When BaTeI (space group Immm) is calculated with TASK, the theoretical direct gap E_g,dir is 1.965 eV.
When monoclinic FI2KSn (space group P2_1/m, no. 11) (ε_biax = +1.5% in the (001) plane) is calculated with GW (G₀W₀@r2SCAN), the theoretical direct gap E_g,dir is 3.971 eV.
When trigonal ordered Cd0.75Hg0.25Se (space group P3m1, no. 156) (in the Cd3HgS4 lattice) is calculated with HSE, the theoretical direct gap E_g,dir is 1.235 eV.
When Cs2LaBiS4 (space group P2/m) is calculated with GGA-PBEsol, the theoretical direct gap E_g,dir is 2.199 eV.
We ran HSE06+D3 on orthorhombic iodine(I) fluoride (space group Cmcm, no. 63) and found that its theoretical direct gap E_g,dir is 2.071 eV.
We ran SCAN+rVV10 on monoclinic ordered NaInTe0.5Se1.5 (space group C2, no. 5) and found that its theoretical direct gap E_g,dir is 1.763 eV.
When trigonal ordered WS0.75Se1.25 (space group P3m1, no. 156) is calculated with HSE06+D3(BJ), the theoretical direct gap E_g,dir is 1.326 eV.
When trigonal Ba5O15Ta4 (space group P-3m1, no. 164) (+0.8% uniaxial deformation along [1-100]) is calculated with GGA-PBEsol, the theoretical direct gap E_g,dir is 3.095 eV.
We ran HSEsol on trigonal Mg3S4Se2Zn3 (space group P3m1, no. 156) (in the Cd3Zn3S4Se2 lattice) and found that its theoretical direct gap E_g,dir is 2.494 eV.
We ran HSE on cubic HgLiPtTa (space group F-43m, no. 216) (in the LiTaPtZn lattice) and found that its theoretical direct gap E_g,dir is 1.716 eV.
When rhombohedral F6ScTl (space group R-3, no. 148) (P = 15 GPa) is calculated with HSE, the theoretical direct gap E_g,dir is 6.450 eV.
When monoclinic digallium trisulfide (space group C2/m, no. 12) is calculated with r2SCAN+D3(BJ), the theoretical direct gap E_g,dir is 1.867 eV. Experimentally, Ga2S3 (α, monoclinic, Cc) has an optical gap of 3.44 eV.